{"compound": "Li2SmGdF8", "space_group": "I-4", "method": "DFT (r2SCAN)", "energy difference from the first conduction band to the next with the same spin [eV]": 0.00, "energy of the opposite-spin conduction band minimum above the CBM [eV]": 1.73, "hole effective mass m_p* [m_e]": 25, "m*_DOS,h [m_e]": 16, "hole effective density of states (Nv) at 300 K [cm^-3]": 1.6e+21, "valence-band separation E_v1 − E_v2 within the VBM spin channel [eV]": 0.01}
{"compound": "NaCaCeF6", "space_group": "P3", "method": "r2SCAN+U", "energy difference from the first conduction band to the next with the same spin [eV]": 0.04, "m*_DOS,h [m_e]": 46, "hole effective density of states (Nv) at 300 K [cm^-3]": 7.8e+21}
{"compound": "FrUF6 (francium uranium fluoride)", "space_group": "R-3", "method": "r2SCAN+U", "energy difference from the first conduction band to the next with the same spin [eV]": 0.00, "energy of the opposite-spin conduction band minimum above the CBM [eV]": 0.05, "m*_DOS,h [m_e]": 33, "hole effective density of states (Nv) at 300 K [cm^-3]": 4.8e+21, "valence-band separation E_v1 − E_v2 within the VBM spin channel [eV]": 2.16, "absolute VBM↑–VBM↓ separation [eV]": 2.10}
{"compound": "CsUF6 (cesium uranium fluoride)", "space_group": "R-3", "method": "r2SCAN+U", "energy difference from the first conduction band to the next with the same spin [eV]": 0.00, "energy of the opposite-spin conduction band minimum above the CBM [eV]": 0.05, "m*_DOS,h [m_e]": 35, "hole effective density of states (Nv) at 300 K [cm^-3]": 5.1e+21, "valence-band separation E_v1 − E_v2 within the VBM spin channel [eV]": 2.22, "absolute VBM↑–VBM↓ separation [eV]": 2.16}
{"compound": "Li2LaGdF8 (lithium lanthanum gadolinium fluoride)", "space_group": "I-4", "method": "DFT (r2SCAN)", "energy difference from the first conduction band to the next with the same spin [eV]": 0.01, "energy of the opposite-spin conduction band minimum above the CBM [eV]": 0.83, "hole effective mass m_p* [m_e]": 26, "m*_DOS,h [m_e]": 17, "hole effective density of states (Nv) at 300 K [cm^-3]": 1.8e+21, "valence-band separation E_v1 − E_v2 within the VBM spin channel [eV]": 0.00}
{"compound": "GdGaO3 (gadolinium gallium oxide)", "space_group": "R-3c", "method": "DFT (r2SCAN)", "energy difference from the first conduction band to the next with the same spin [eV]": 0.00, "hole effective mass m_p* [m_e]": 2.0, "m*_DOS,h [m_e]": 8.6, "hole effective density of states (Nv) at 300 K [cm^-3]": 6.4e+20, "valence-band separation E_v1 − E_v2 within the VBM spin channel [eV]": 0.03}
{"compound": "Rb2AgFeF6 (rubidium silver iron fluoride)", "space_group": "Fm-3m", "method": "r2SCAN+U", "energy difference from the first conduction band to the next with the same spin [eV]": 0.00, "hole effective mass m_p* [m_e]": 1.7, "m*_DOS,h [m_e]": 3.0, "hole effective density of states (Nv) at 300 K [cm^-3]": 1.3e+20, "valence-band separation E_v1 − E_v2 within the VBM spin channel [eV]": 0.23}
{"compound": "K2CeCoO4 (potassium cerium cobalt oxide)", "space_group": "I-4", "method": "r2SCAN+U", "energy difference from the first conduction band to the next with the same spin [eV]": 0.00, "hole effective mass m_p* [m_e]": 4.5, "m*_DOS,h [m_e]": 3.7, "hole effective density of states (Nv) at 300 K [cm^-3]": 1.8e+20, "valence-band separation E_v1 − E_v2 within the VBM spin channel [eV]": 0.11}